| Formula | Symmetry | Theory | Mean density of states in a window of roughly ±0.4 eV centred on EF [states/eV per atom] |
|---|---|---|---|
| trigonal SSe2Sn2Te | P3m1 | revPBE+D3(BJ) | 0.248 |